Simulation summary

alpha-quartz SiO2 (P3221), point defect Fe_Si, charge +1, spin 3/2, about C2 symmetry, nucleus: Si with 4 O at 1.60 to 1.69 Å, 3.13 Å from the atom with the most spin, mean of 2 alike / PBEsol on HSE06 geometries / local spin population from Voronoi analysis: 0.011 electrons
monoclinic HfZrO4 (Pc), point defect W_Hf, ordered alloy, lowest-energy configuration for each charge state / DFT-HSE06 (remark: not checked against measurements) / E_f(strained) − E_f(unstrained) for q = +2 at E_F = E_VBM, hydrostatic ΔV/V_0 = -1.5%: -86 meV / E_f(strained) − E_f(unstrained) for q = +2 at E_F = E_VBM, hydrostatic ΔV/V_0 = +1.5%: 55 meV / change in defect formation energy at -2% biaxial strain in the (001) plane for charge state +2, with the Fermi level at the VBM: -140 meV / ΔE_f (q = +2, E_F = E_VBM) at -1% strain under uniaxial stress along [100]: 42 meV / ΔE_f (q = +2, E_F = E_VBM) at +1% strain under uniaxial stress along [100]: -55 meV